DFT results

At the WC level, Mn1 Ni1 (space group R-3m) shows an electronic DOS in a window of about ±0.2 eV centered on the Fermi energy of 1.570 states/eV per atom and a mean carrier speed at the Fermi energy of 2.932 10⁵ m/s.
At the HSE06 level, As3 Li2 (space group C2/m) shows a computed minimum vertical band gap of 1.165 eV.